Calculated properties

According to PBEsol, Nb_Si in InSiTe3 in P-31m (1/6 substitution) has a computed highest occupied to lowest unoccupied eigenvalue gap of 0.000 eV. According to revPBE0, Si_Ga in In5GaSe3S3 in P3m1 (1/4 substitution) has a computed highest occupied to lowest unoccupied eigenvalue gap of 0.000 eV.